Computed values

* B–H bond scission in adsorbed BH to give adatoms on chlorine-precovered Mo(110) (8.9 Cl atoms/nm²), 1.12 nm² surface supercell: harmonic transition-state theory on optB88-vdW//rev-vdW-DF2 (remark: the same calculation in rev-vdW-DF2 missed its lab check on clean surfaces' barriers; the surface itself rearranges; the layer rearranges into a higher form than its reference, and a lower one may exist; an adsorbed atom has sunk below the surface; the barrier may be too high, as the path starts above the reactants' lowest state) lg(k$_{rev}$/s⁻¹) at 300 °C, site-normalised, unit coverages 5.9
* cleavage of adsorbed CH$_2$OH into adsorbed HCHO and one H adatom on the Si-terminated (021) face of TiSi$_2$ in the C49 structure (lattice constants ordered a < c < b): harmonic transition-state theory on r2SCAN+rVV10//rev-vdW-DF2 (remark: the same calculation in rev-vdW-DF2 missed its lab check on barriers; the surface itself rearranges) lg(k$_{rev}$/s⁻¹) at 300 °C, site-normalised, unit coverages 2.8